Calculated properties

At the r2SCAN meta-GGA level, Cl on O's site next to Y on Al's site in α-Al2O3 (R-3c) shows a binding energy (positive if they attract) (Cl_O(+1) + Y_Al(+1) → Cl_O–Y_Al(+2)) of 0.26 eV and a binding energy (positive if they attract) (Cl_O(+1) + Y_Al(0) → Cl_O–Y_Al(+1)) of 0.50 eV.

At the HSE06 hybrid DFT level, a complex of Hf substituting for In and Hf substituting for In (Hf(In)–Hf(In)) in InGaZnO4 (P2/m) (modeled as an ordered alloy) shows a binding energy (positive if they attract) (Hf_In(+1) + Hf_In(+1) → Hf_In–Hf_In(+2)) of 0.04 eV.

According to PBE0, a complex of Ba substituting for Hf and N substituting for O (Ba(Hf)–N(O)) in monoclinic HfO2 (remark: the host may rearrange around Ba_Hf(0)) has a binding energy (positive if they attract) (Ba_Hf(0) + N_O(+2) → Ba_Hf–N_O(+2)) of 3.10 eV.

At the HSE06 hybrid DFT level, a complex of N substituting for O and N substituting for O (N(O)–N(O)) in ZnO (remark: the host may rearrange around N_O–N_O(+3); the host may rearrange around N_O(+3)) shows a binding energy (positive if they attract) (N_O(0) + N_O(+3) → N_O–N_O(+3)) of 3.73 eV.

At the PBE0 level, a complex of Hf substituting for Y and a vacant Y site (Hf(Y)–Va(Y)) in cubic Y2O3 (Ia-3) (remark: the host may rearrange around Hf_Y–v_Y(+2); the host may rearrange around v_Y(+1)) shows a binding energy (positive if they attract) (Hf_Y(+1) + v_Y(+1) → Hf_Y–v_Y(+2)) of 0.11 eV.

According to r2SCAN meta-GGA, a complex of Ta substituting for Zr and H at an interstitial site (Ta(Zr)–H(i)) in monoclinic ZrO2 has a binding energy (positive if they attract) (Ta_Zr(+1) + H_i(+1) → Ta_Zr–H_i(+2)) of -0.11 eV, a binding energy (positive if they attract) (Ta_Zr(+1) + H_i(-1) → Ta_Zr–H_i(0)) of 0.45 eV and a binding energy (positive if they attract) (Ta_Zr(0) + H_i(-1) → Ta_Zr–H_i(-1)) of 0.14 eV.

At the HSE06 hybrid DFT level, a complex of a substitutional Bi atom and a Si interstitial (Bi(Si)–Si(i)) in Si shows a binding energy (positive if they attract) (Bi_Si(+1) + Si_i(+2) → Bi_Si–Si_i(+3)) of -0.65 eV, a binding energy (positive if they attract) (Bi_Si(+1) + Si_i(0) → Bi_Si–Si_i(+1)) of 0.03 eV, a binding energy (positive if they attract) (Bi_Si(+1) + Si_i(-1) → Bi_Si–Si_i(0)) of 0.47 eV and a binding energy (positive if they attract) (Bi_Si(0) + Si_i(-1) → Bi_Si–Si_i(-1)) of 0.65 eV.

At the r2SCAN meta-GGA level, a complex of B substituting for Ga and Li substituting for Ga (B(Ga)–Li(Ga)) in GaN shows a binding energy (positive if they attract) (B_Ga(0) + Li_Ga(0) → B_Ga–Li_Ga(0)) of 0.32 eV, a binding energy (positive if they attract) (B_Ga(0) + Li_Ga(-1) → B_Ga–Li_Ga(-1)) of 0.35 eV and a binding energy (positive if they attract) (B_Ga(0) + Li_Ga(-2) → B_Ga–Li_Ga(-2)) of 0.19 eV.